First-principles data

r²SCAN+rVV10 with HSE06 band edges run on monolayer WSSe (Se side down) on Al(111) (remark: this method failed a lab check: a barrier's change between two contacts, against spectra) finished: Schottky barrier height for electrons = 0.883 eV, Schottky barrier height for holes = 1.047 eV
r²SCAN with HSE06 band edges run on film of Nb3In on AlGaSb2 (110) (remark: this method failed its lab check) finished: Schottky barrier height for electrons = 0.57 eV, Schottky barrier height for holes = 0.27 eV